Calculated properties

Hf at a Σ = 7 (321)[-111] symmetric tilt boundary in BCC Mo, areal solute density 1/0.93 nm⁻² | PBEsol (remark: only its sign in r2SCAN was checked against measurements) | solute-induced change in the work of separation per solute atom in the Rice-Wang model, lowest-energy site on either fracture surface (negative = embrittling) 0.05 eV
Ag at the Rh(111)/TaN(0001) coincidence interface with Ta-terminated WC-type TaN, one solute atom per 1.00 nm², with TaN strained 1.5% and 1.5% to fit a 16:13 surface-cell match at 13.9° rotation | PBEsol (remark: the same calculation in r2SCAN missed its lab check; an idealized interface, with no sites tried inside the TaN; the conductor would break within itself first) | ΔW_sep per solute atom (Rice-Wang), solute on the Rh fracture surface, negative for embrittlement -0.79 eV
La segregant at the N-terminated Cu(111)/TiN(111) coincidence interface, one solute atom per 0.66 nm², with TiN strained -2.4% and -2.4% to fit a 4:3 surface-cell match at 30° rotation | RPBE (remark: the same calculation in r2SCAN missed its lab check; an idealized interface, with no sites tried inside the TiN; may depend strongly on the coverage; the two sides sheared, so it depends on the coverage) | ΔW_sep per solute atom (Rice-Wang), solute on the Cu fracture surface, negative for embrittlement -0.21 eV
Rh at the Mo(001)/TiN(001) coincidence interface, one solute atom per 0.79 nm², with TiN strained -0.7% and -0.7% to fit a 8:9 surface-cell match at 45° rotation | PBEsol (remark: the same calculation in r2SCAN missed its lab check; an idealized interface, with no sites tried inside the TiN) | ΔW_sep per solute atom (Rice-Wang), solute on the TiN fracture surface, negative for embrittlement 4.09 eV
substitutional Ta on the Si sublattice at the (211) twin boundary in C11b MoSi2, areal solute density 1/0.85 nm⁻² | r2SCAN (remark: not checked against measurements) | Rice-Wang strengthening energy per solute atom (positive = strengthening, negative = embrittling), solute left at its as-cleaved site 1.41 eV | change in work of separation per unit area (solute left in its as-cleaved position) 0.26 J/m2 | E(solute at its as-cleaved free-surface site) − E(solute substituted in bulk MoSi2) -1.32 eV
P replacing Ti at the bilayer graphene/C54 TiSi2(001) coincidence interface, 1 solute per 0.59 nm², 1:4 surface-cell match, 0.1° rotation, graphene strained -2.8% and -3.4%, a < b < c setting | RPBE+D4 (remark: the same calculation in r2SCAN missed its lab check; an idealized interface, with no sites tried inside the graphene; may depend strongly on the coverage; the fracture surfaces are metastable) | ΔW_sep per solute atom (Rice-Wang), solute on the TiSi2 fracture surface, negative for embrittlement 0.32 eV
F-segregated Ir(111)/wz-AlN(000-1) coincidence interface, N-terminated, one solute atom per 0.77 nm², with AlN strained 1% and 1% to fit a 4:3 surface-cell match at 30° rotation | RPBE (remark: the same calculation in r2SCAN missed its lab check; an idealized interface, with no sites tried inside the AlN; a lower, rearranged form isn't counted; a lower, rearranged form on a fracture surface isn't counted; the fracture surfaces are metastable; includes a transfer of charge that parted faces wouldn't have) | ΔW_sep per solute atom (Rice-Wang), solute on the AlN fracture surface, negative for embrittlement -1.28 eV
Ti substituting for Sc at the coincidence interface of Al3Sc(111) with Ti-terminated TiN(111), one solute atom per 0.87 nm², with TiN strained -3.4% and -3.4% to fit a 1:4 surface-cell match at 0° rotation | r2SCAN (remark: this method missed its lab check; an idealized interface, with no sites tried inside the TiN; the conductor would break within itself first) | ΔW_sep per solute atom (Rice-Wang), solute on the Al3Sc fracture surface, negative for embrittlement 0.07 eV | segregation-induced change in W_sep per unit area (solute staying on the Al3Sc fracture surface) 0.01 J/m2